When manganese on a boron site at a coherent twin boundary (CTB) on (111) in BP (boron phosphide) [F-43m] (rotational twin, charge state -1) is calculated with r2SCAN meta-GGA (remark: the charge may not stay on the guest), the net atomic charge of Mn from Bader analysis, site nearest the fault plane is 0.82 e, the d_min(Mn–X) at the site nearest the fault plane, X = any neighboring atom is 2.21 Å, the QTAIM charge of Mn at a site remote from the fault is 0.53 e and the shortest interatomic distance to Mn at a site far from the fault is 2.111 Å. We ran r2SCAN meta-GGA on Mn diffusing by the vacancy mechanism in TaSi2 (tantalum disilicide) [P6222] (Ta-site substitutional–vacancy pair, vacancy also on the Ta site) and found that its QTAIM (Bader) net atomic charge of Mn at the saddle point is 0.45 e, its Mn magnetic moment at the saddle point is 2.50 μ_B, its V_rel (saddle point) is -1.2 Å^3, its shortest Mn-Si interatomic distance at the saddle point is 2.52 Å and its shortest Mn-Ta interatomic distance at the saddle point is 3.19 Å. When Mn adatom on a free-standing 1T-TiS2 monolayer containing a single top-layer S vacancy (adsorption site on approach from below) is calculated with r²SCAN+rVV10, the Bader effective charge of Mn, positive for electron loss is 1.17 e, the m_Hirshfeld(Mn) is 4.32 μ_B, the total magnetic moment is 1.04 μ_B and the shortest Mn–S interatomic distance is 2.27 Å. When substitutional Mn on the Al site at the [001](110) unstable stacking fault in RuAl (ruthenium aluminide) [Pm-3m] is calculated with r2SCAN meta-GGA (remark: this method probably overstates the magnetism), the net atomic charge of Mn from Bader analysis, site nearest the fault plane is 0.64 e, the d_min(Mn–X) at the site nearest the fault plane, X = any neighboring atom is 2.46 Å, the QTAIM charge of Mn at a site remote from the fault is 0.73 e and the shortest interatomic distance to Mn at a site far from the fault is 2.567 Å. When manganese on the titanium sublattice at the γ_us configuration for (110) slip by 1/2[1-10] in TiN (titanium mononitride) [Fm-3m] is calculated with r2SCAN meta-GGA, the net atomic charge of Mn from Bader analysis, site nearest the fault plane is 1.26 e, the d_min(Mn–X) at the site nearest the fault plane, X = any neighboring atom is 1.98 Å, the QTAIM charge of Mn at a site remote from the fault is 1.35 e, the shortest interatomic distance to Mn at a site far from the fault is 2.142 Å and the relaxation volume far from the fault is 1.1 Å^3.